Computed values

formula, space group, system, method, remark, result
Zr2TiMnS6, R3, -, DFT-PBEsol, -, lattice constant a 6.148 Å; c 17.37 Å
Ag₄Zn₂Ga₅ intermetallic, C2/m, -, DFT-r2SCAN, -, lattice constant a 19.62 Å; length of lattice vector b 2.950 Å; c 6.497 Å; ρ_calc 8.248 g cm⁻³; average nearest-neighbor distance ⟨d_NN⟩ 2.726 Å; conventional-cell β 102.7 deg
ScIr₃B₂ (scandium iridium boride), P6/mmm, -, DFT-r2SCAN, doubtful: the cell's symmetry or starting geometry may have kept it from a lower structure, lattice constant a 5.420 Å; c 3.036 Å
Y₂HfIr₃ intermetallic, P4/mmm, "platinum on the iridium site (Pt(Ir)) (12-fold site), sublattice concentration 1/27", DFT-r2SCAN, -, lattice constant a 3.258 Å; c 10.81 Å; mean dopant–neighbour distance over the 12 closest atoms 3.057 Å; per-atom volume change ΔV/V_0 0.167 %